1. gas-phase reaction S(NEtMe)2 → SH(NEtMe) + MeN=CHMe: PBE0-D3(BJ) transition-state imaginary wavenumber (magnitude) 506 cm⁻¹, r‡(C···H), breaking 2.444 angstrom, r‡(S···N), breaking 1.690 angstrom, length of the incipient S-H bond at the first-order saddle point 1.343 angstrom
2. gas-phase reaction BiH2(NEt2) → BiH2(NHEt) + C2H4: PBE0-D3(BJ) transition-state imaginary wavenumber (magnitude) 1302 cm⁻¹, r‡(C···H), breaking 1.640 angstrom, r‡(N···C), breaking 1.533 angstrom, length of the incipient N-H bond at the first-order saddle point 1.175 angstrom
3. gas-phase reaction BH2(OiPr) → BH3 + Me2CO: PBE0-D3(BJ) transition-state imaginary wavenumber (magnitude) 219 cm⁻¹, r‡(C···H), breaking 2.217 angstrom, r‡(B···O), breaking 1.732 angstrom, length of the incipient B-H bond at the first-order saddle point 1.223 angstrom
4. gas-phase reaction Sb(NiPr2)3 → SbH(NiPr2)2 + iPrN=CMe2: PBE0-D3(BJ) transition-state imaginary wavenumber (magnitude) 821 cm⁻¹, r‡(C···H), breaking 1.448 angstrom, r‡(Sb···N), breaking 2.469 angstrom, length of the incipient Sb-H bond at the first-order saddle point 1.902 angstrom
5. gas-phase reaction MoHBr4 → MoBr3 + HBr: PBE0-D3(BJ) transition-state imaginary wavenumber (magnitude) 549 cm⁻¹, r‡(Mo···H), breaking 2.122 angstrom, r‡(Mo···Br), breaking 2.700 angstrom, length of the incipient Br-H bond at the first-order saddle point 1.507 angstrom
6. the gas-phase reaction SnH3Me → SnH2 + CH4: PBE0-D3(BJ) transition-state imaginary wavenumber (magnitude) 1190 cm⁻¹, r‡(Sn···H), breaking 1.706 angstrom, r‡(Sn···C), breaking 2.469 angstrom, length of the incipient C-H bond at the first-order saddle point 1.750 angstrom
7. gas-phase reaction AlH2(EtCp) → AlH2(CH3) + cyclo[C(CH2)CHCHCHCH]: PBE0-D3(BJ) (remark: a bond opens before this saddle, over an unknown barrier) ν_imag of the transition state (magnitude) 402 cm⁻¹, carbon–carbon distance in the transition structure (bond being broken) 2.189 angstrom, d(Al–C) at the transition state for the bond being cleaved 2.192 angstrom, transition-state Al–C distance for the bond being formed 2.137 angstrom
8. gas-phase reaction Mo(O)HF2 → MoOF + HF: ωB97M-V transition-state imaginary wavenumber (magnitude) 698 cm⁻¹, r‡(Mo···H), breaking 1.894 angstrom, r‡(Mo···F), breaking 2.121 angstrom, length of the incipient F-H bond at the first-order saddle point 1.078 angstrom
9. gas-phase reaction Hf(NEtMe)4 → HfH(NEtMe)3 + MeN=CHMe: PBE0-D3(BJ) transition-state imaginary wavenumber (magnitude) 163 cm⁻¹, r‡(C···H), breaking 2.157 angstrom, r‡(Hf···N), breaking 2.410 angstrom, length of the incipient Hf-H bond at the first-order saddle point 1.927 angstrom
10. gas-phase reaction Ir(allyl)(C2H4)2 + NH3 → Ir(NH2)(C2H4)2 + propene: PBE0-D3(BJ) transition-state imaginary wavenumber (magnitude) 1594 cm⁻¹, r‡(N···H), breaking 1.412 angstrom, r‡(Ir···C), breaking 2.367 angstrom, length of the incipient C-H bond at the first-order saddle point 1.386 angstrom, length of the incipient Ir-N bond at the first-order saddle point 2.087 angstrom
11. gas-phase reaction PH2(NEtMe) → PH2(NHMe) + C2H4: PBE0-D3(BJ) transition-state imaginary wavenumber (magnitude) 1111 cm⁻¹, r‡(C···H), breaking 1.730 angstrom, r‡(N···C), breaking 1.590 angstrom, length of the incipient N-H bond at the first-order saddle point 1.141 angstrom
12. gas-phase reaction Ru(C2H5)Cp(CO)2 → RuHCp(CO)2 + C2H4: PBE0-D3(BJ) (remark: a bond opens before this saddle, over an unknown barrier) ν_imag of the transition state (magnitude) 497 cm⁻¹, d(C–H) at the transition state for the bond being cleaved 1.73 angstrom, d(Ru–C) at the transition state for the bond being cleaved 2.153 angstrom, transition-state Ru–H distance for the bond being formed 1.635 angstrom
13. gas-phase reaction CrO2(OiPr)2 → CrO2H(OiPr) + Me2CO: PBE0-D3(BJ) transition-state imaginary wavenumber (magnitude) 239 cm⁻¹, r‡(C···H), breaking 1.903 angstrom, r‡(Cr···O), breaking 2.151 angstrom, length of the incipient Cr-H bond at the first-order saddle point 1.604 angstrom
14. gas-phase reaction Ge(iPr-amd)2 + H2O → Ge(OH)(iPr-amd) + HiPr-amd, iPr-amd: N,N'-diisopropylacetamidinato: PBE0-D3(BJ) transition-state imaginary wavenumber (magnitude) 656 cm⁻¹, r‡(O···H), breaking 1.165 angstrom, r‡(Ge···N), breaking 2.964 angstrom, length of the incipient N-H bond at the first-order saddle point 1.313 angstrom, length of the incipient Ge-O bond at the first-order saddle point 2.230 angstrom
15. gas-phase reaction PH2(NHtBu) → PH + tBuNH2: PBE0-D3(BJ) transition-state imaginary wavenumber (magnitude) 1526 cm⁻¹, r‡(P···H), breaking 1.596 angstrom, r‡(P···N), breaking 1.886 angstrom, length of the incipient N-H bond at the first-order saddle point 1.289 angstrom
16. gas-phase reaction Rh(iPr-amd)(CO)2 + H2 → RhH(CO)2 + HiPr-amd, iPr-amd: N,N'-diisopropylacetamidinato: PBE0-D3(BJ) transition-state imaginary wavenumber (magnitude) 196 cm⁻¹, internuclear distance of the partially broken H-H bond in the activated complex 0.832 angstrom, r‡(Rh···N), breaking 2.584 angstrom, length of the incipient N-H bond at the first-order saddle point 1.818 angstrom, length of the incipient Rh-H bond at the first-order saddle point 1.857 angstrom